Simulation summary

Formula  Space group  Functional  DD-r²SCANH Eg(min. direct) − Eg(fundamental) [eV]
lanthanum hafnate pyrochlore  -  DD-r2SCANH with spin-orbit coupling  0.00
sodium orthoplumbate  P-1, No. 2  DD-r2SCANH with spin-orbit coupling  0.00
Cs2ZnO2  I4/mmm  DD-r2SCANH with spin-orbit coupling  0.05
Si2O(PO4)2  R-3m, No. 166  DD-r2SCANH  0.38